First-principles data

When the reaction SiH3CH3(g) → SiH3* + CH3* (dissociative adsorption) at two neighbouring top atoms (bare Si and bare Si) on Si(111) with H termination away from the reaction site (surface cell area 1.15 nm²) is calculated with RPBE//r2SCAN+rVV10 (remark: r2SCAN+rVV10 missed its lab check on barriers), the activation barrier (from the adsorbed state) is 1.09 eV, the transition-state energy (relative to the separated reactants) is 1.13 eV, the reverse barrier is 3.06 eV and the overall barrier (largest rise from any state to a later one) is 1.13 eV.
We ran HSE06-D3(BJ)//r2SCAN+rVV10 with a ωB97M-V cluster correction on the reaction BCl3 → BCl2* + Cl* (dissociative adsorption) on clean α-quartz SiO$_{2}$(0001) terminated with Si–O–Si bridges (1.44 nm² surface cell) (remark: r2SCAN+rVV10 missed its lab check on barriers; may be largely strain) and found that its activation barrier (from the adsorbed state) is 3.44 eV, its transition-state energy (relative to the separated reactants) is 3.02 eV, its reverse barrier is 0.42 eV and its overall barrier (largest rise from any state to a later one) is 3.44 eV.